Computed values

Q: What does r2SCAN with HSE06 band edges give for vanadium at the Sn position in copper magnesium tin sulfide (Cu2MgSnS4) in I-42m?
A: The unpaired electron count at charge +1 is 0.00, the unpaired electron count at charge 0 is 1 and the unpaired electron count at charge -1 is 2.

Q: What does r2SCAN with HSE06 band edges give for Al on Mg's site in MgGaF5 in C2221 (remark: further charges may be stable)?
A: The unpaired electron count at charge +1 is 0.00 and the unpaired electron count at charge 0 is 1.